Simulation summary

wurtzite AlN (space group P63mc), Zn on Al's site next to Zn on Al's site, charge -1, spin 1/2, about Cs symmetry, nucleus: N with 3 Al at 1.85 to 1.87 Å and 1 Zn at 2.04 Å, 3.12 Å from the atom with the most spin / r²SCAN on HSE06 geometries (remark: in a test radical the isotropic part was over 25% off the all-electron value) / ¹⁴N isotropic hyperfine coupling constant 11.3 MHz / dipolar hyperfine coupling T of ¹⁴N (A∥ = A_iso + 2T) 6.89 MHz
gallium nitride, fluorine interstitial defect paired with a substitutional cadmium impurity at the gallium site (Fᵢ–Cd_Ga), charge -1, spin 1/2, about C1 symmetry, nucleus: N with 3 Ga at 1.88 to 2.02 Å and 1 Cd at 2.52 Å, with the most spin / PBEsol on HSE06 geometries / ¹⁴N isotropic hyperfine coupling constant 17.6 MHz / dipolar hyperfine coupling T of ¹⁴N (A∥ = A_iso + 2T) 26.9 MHz / ¹⁴N nuclear quadrupole coupling constant 3.25 MHz / spin-up minus spin-down electron count in the atom's Voronoi cell 0.572 electrons